Task: estimate the r2SCAN+D4 result for Ge2HS4Br (P1).
Answer: magnetic moment 0.00 μ_B/atom

Q: What does r2SCAN+rVV10 give for NaVN2 (P4/nmm)?
A: The crystal density is 3.38 g cm⁻³, the cohesive energy E$_{c}$ is 4.85 eV atom⁻¹ and the total density of states (TDOS) at E$_{F}$ is 0.007 per eV per atom.

Q: What does HSE06 give for monoclinic CsTlY$_{2}$Te$_{4}$ (P2/m)?
A: The calculated bandgap energy is 1.94 eV.

Q: What does PBE give for orthorhombic Cs$_{3}$LiPb$_{4}$ (Cmcm)?
A: The mean atomic volume is 49.1 Å³/atom.